Task: estimate the r2SCAN result for Bi<sub>8</sub>GeV<sub>7</sub>O<sub>32</sub> (space group P1).
Answer: crystal density 6.83 g/cm3, energy relative to competing phases 32 meV per atom and cohesive energy E<sub>c</sub> 5.04 eV/atom

Q: What does r2SCAN+rVV10 give for the (0001) surface of MgAl2Sb4I8 (space group P-3m1)?
A: The surface energy σ is 0.10 J m⁻².

Q: What does r2SCAN give for NiCuP<sub>6</sub> (space group Pn-3)?
A: The mean atomic volume is 15.6 A^3/atom.

Q: What does HSE06 give for BeGa<sub>2</sub>O<sub>4</sub> (space group Pnma)?
A: The mean atomic volume is 9.0 A^3/atom.

Q: What does r2SCAN give for Na<sub>3</sub>CuAg<sub>2</sub>As<sub>2</sub> (space group C2/m)?
A: The magnetic moment per atom is 0.00 μB per atom.

Task: estimate the band alignment (HSE06, as a correction to r2SCAN+rVV10) result for the Be<sub>6</sub>HgH<sub>12</sub>(21-31) surface (space group R-3) (against: Si).
Answer: electron barrier height Φ<sub>e</sub> from Si at the most stable surface calculated with HSE06 2.36 eV, VBO relative to Si (HSE06, lowest-energy facet, positive for a VBM below that of Si) 0.98 eV and min(CBO, VBO) vs. Si (HSE06) 0.98 eV

Q: What does the study of doping limits (r2SCAN, against HSE06's band edges) give for Pr2SeS2 (space group I-42d)?
A: The E<sub>CBM</sub> − E<sub>pin</sub> for n-type doping is -0.34 eV and the p-type pinning level E<sub>pin</sub> − E<sub>VBM</sub> is 0.98 eV.

Task: estimate the r2SCAN result for YScAl (space group I4/mmm) (species: N2 O2).
Answer: energy released on N<sub>2</sub> uptake 9.56 eV per molecule, first-step N<sub>2</sub> uptake by mass 2.9 %, energy released on O<sub>2</sub> uptake 13.24 eV per molecule and first-step O<sub>2</sub> uptake by mass 3.3 %